DFT results

RbLiO in P6₃/mmc, nickel atom occupying a lithium lattice site (Ni_Li), 1 out of 8 by DFT (LDA) → net spin moment of the cell 1 μB, largest spin moment on one atom 0.806 μB
GaAl₂B₂N₅ in Cm, magnesium atom occupying an aluminum lattice site (Mg_Al) (site 1 of 2), Mg doping level: 25% by rSCAN (remark: doubtful) → net spin moment of the cell 0.000 μB, largest spin moment on one atom 0.000 μB
spinel CdAl₂S₄, neutral cadmium vacancy (V_Cd), 28-atom supercell by DFT (LDA) (remark: doubtful: the moment doesn't fit the electron count, so bands are partly filled on this k-mesh) → net spin moment of the cell 1.221 μB, largest spin moment on one atom 0.135 μB
InAl₂P₂As in P3m1, tin atom occupying an indium lattice site (Sn_In), 1 out of 4 by DFT (LDA) (remark: doubtful) → net spin moment of the cell 0.417 μB, largest spin moment on one atom 0.050 μB
GaAlB2N4 in Amm2, neutral N vacancy (next to 2 B), 32-atom cell by DFT-r2SCAN → net spin moment of the cell 0.999 μB, largest spin moment on one atom 0.173 μB
monoclinic FePO₄ in P2₁/c, cobalt atom occupying an iron lattice site (Co_Fe), 1 out of 4 by DFT-PBE → net spin moment of the cell 19 μB, largest spin moment on one atom 4.172 μB
Zr₂GeSiO₈ in P4̄m2, aluminum atom occupying a zirconium lattice site (Al_Zr), 1 out of 4 by DFT-r2SCAN → net spin moment of the cell 1 μB, largest spin moment on one atom 0.172 μB
Li₂H₂SeO₅ in P2₁, nitrogen atom occupying an oxygen lattice site (N_O) (site 3 of 5), N doping level: 10% by WC → net spin moment of the cell 1 μB, largest spin moment on one atom 0.299 μB
K₂SnGeSb₂ in P3m1, indium atom occupying a tin lattice site (In_Sn) (site 1 of 2), 1 out of 8 by DFT-r2SCAN (remark: doubtful: the moment doesn't fit the electron count, so bands are partly filled on this k-mesh) → net spin moment of the cell 0.555 μB, largest spin moment on one atom 0.028 μB
K₃Li₃PAs in R3m, tin atom occupying an arsenic lattice site (Sn_As), 1 out of 4 by DFT-r2SCAN → net spin moment of the cell 1 μB, largest spin moment on one atom 0.385 μB
Ruddlesden–Popper Li₂SrNb₂O₇ in Cmcm, neutral oxygen vacancy (V_O) (site 2 of 4), 24-atom supercell by DFT-PBE (remark: doubtful: the moment doesn't fit the electron count, so bands are partly filled on this k-mesh) → net spin moment of the cell 1.58 μB, largest spin moment on one atom 0.172 μB
CuAlCr₄S₈ in F4̄3m, neutral sulfur vacancy (V_S) (next to 3 Cr and 1 Cu), 28-atom supercell by vdW-DF (remark: doubtful: the moment doesn't fit the electron count, so bands are partly filled on this k-mesh) → net spin moment of the cell 25.58 μB, largest spin moment on one atom 3.330 μB
AlGaNP in R3m, silicon atom occupying a phosphorus lattice site (Si_P), 1 out of 7 by DFT-PBE (remark: doubtful) → net spin moment of the cell 0.240 μB, largest spin moment on one atom 0.064 μB
TbAl4 in Imma, neutral Al vacancy (6-fold site), 30-atom cell by DFT-PBEsol → net spin moment of the cell 35.13 μB, largest spin moment on one atom 5.928 μB
SmMn₂Si₂ in I4/mmm, germanium atom occupying a silicon lattice site (Ge_Si), 1 out of 10 by DFT-PBEsol → net spin moment of the cell 44.98 μB, largest spin moment on one atom 5.374 μB
vacancy-ordered double perovskite Rb₂PdCl₆ in Fm3̄m, barium atom occupying a rubidium lattice site (Ba_Rb), 1 out of 8 by DFT-r2SCAN (remark: doubtful) → net spin moment of the cell 0.249 μB, largest spin moment on one atom 0.034 μB
Mg₂Cl₃Br in P3m1, neutral chlorine vacancy (V_Cl) (site 3 of 3), 24-atom supercell by PBE+D3 (remark: doubtful) → net spin moment of the cell 0.125 μB, largest spin moment on one atom 0.044 μB
Al4SbPAs2 in Pm, neutral P vacancy, 32-atom cell by DFT-PBE (remark: doubtful: the moment doesn't fit the electron count, so bands are partly filled on this k-mesh) → net spin moment of the cell 0.849 μB, largest spin moment on one atom 0.055 μB
NaNbSe₂ in P6₃/mmc, barium atom occupying a sodium lattice site (Ba_Na), 25% Ba-doped, under +1.2% (0001) epitaxial strain by DFT-PBE (remark: doubtful) → net spin moment of the cell 0.059 μB, largest spin moment on one atom 0.009 μB
MgCd₂ZnS₂O₂ in Amm2, nitrogen atom occupying a sulfur lattice site (N_S) (next to 2 Zn), 1 out of 8 by DFT-r2SCAN → net spin moment of the cell 1 μB, largest spin moment on one atom 0.527 μB
Ge3SiO8 in P2/m, neutral Ge vacancy (site 2 of 2), 48-atom cell by DFT-PBEsol (remark: doubtful: the moment doesn't fit the electron count, so bands are partly filled on this k-mesh) → net spin moment of the cell 3.141 μB, largest spin moment on one atom 0.370 μB
K₂WO₄ in P1̄, niobium atom occupying a tungsten lattice site (Nb_W), 1 out of 4 by DFT-r2SCAN → net spin moment of the cell 0.999 μB, largest spin moment on one atom 0.635 μB
theta-Al₂O₃, zinc atom occupying an aluminum lattice site (Zn_Al) (4-fold site), 1 out of 16 by DFT-PBE → net spin moment of the cell 1 μB, largest spin moment on one atom 0.144 μB
MnB₂VO₆ in R3̄, antimony atom occupying a vanadium lattice site (Sb_V), 1 out of 4 by DFT-r2SCAN → net spin moment of the cell 24 μB, largest spin moment on one atom 4.180 μB
Ni20B6Sn3 in Fm-3m, neutral Ni vacancy (14-fold site), 29-atom cell by DFT-r2SCAN (remark: doubtful) → net spin moment of the cell 0.008 μB
WMoS₂Se₂ in P3m1, bismuth atom occupying a selenium lattice site (Bi_Se) (site 1 of 4), 1 out of 12 by PBE+D3(BJ) (remark: doubtful) → net spin moment of the cell 0.116 μB, largest spin moment on one atom 0.019 μB
MgCdTe₂ in P3m1, bismuth atom occupying a tellurium lattice site (Bi_Te) (next to 3 Cd and 1 Mg), 1 out of 18 by DFT-PBE (remark: doubtful) → net spin moment of the cell 0.938 μB
Si3CGe2 in P3m1, Sb substituting for Si (site 5 of 6), 5.56% Sb by DFT-r2SCAN (remark: doubtful) → net spin moment of the cell 0.396 μB, largest spin moment on one atom 0.080 μB
MgO in Fm-3m, Sb substituting for Mg, 1 in 16 by DFT-PBEsol → net spin moment of the cell 0.968 μB, largest spin moment on one atom 0.191 μB
orthorhombic perovskite BaTiO₃, potassium atom occupying a barium lattice site (K_Ba), 1 out of 6 by DFT-PBEsol (remark: doubtful) → net spin moment of the cell 0.322 μB, largest spin moment on one atom 0.027 μB
Ga₂S₂Te in I4₁md, tin atom occupying a gallium lattice site (Sn_Ga), 1 out of 12 by DFT-PBEsol → net spin moment of the cell 1 μB, largest spin moment on one atom 0.179 μB
MgZnAl₄O₈ in F4̄3m, nitrogen atom occupying an oxygen lattice site (N_O) (next to 3 Al and 1 Mg), N doping level: 3.12% by DFT-PBEsol → net spin moment of the cell 0.998 μB